DFT results

According to DFT (r2SCAN), KNaPdF6 (potassium sodium palladium fluoride) (P312) has a 3p-projected electron count per K site in the occupied bands of 6.0, a DOS-weighted average of E − E_VBM over occupied K 3p states of -9.90 eV, a 4d-projected electron count per Pd site in the occupied bands of 7.5, a DOS-weighted average of E − E_VBM over occupied Pd 4d states of -3.14 eV, a 2p-projected electron count per F site in the occupied bands of 5.6 and a DOS-weighted average of E − E_VBM over occupied F 2p states of -2.35 eV. At the DFT (r2SCAN) level, HfO2 (Pbcn) shows an n-type DOS effective mass of 1.7 m0, an electron effective density of states (Nc) at 300 K of 5.6e+19 per cm³, an energy of the next conduction band above the lowest one of 0.00 eV, a hole eff. mass of 3.2 m0, a density-of-states mass m_d* for holes of 8.2 m0 and a N_v at 300 K of 5.9e+20 per cm³.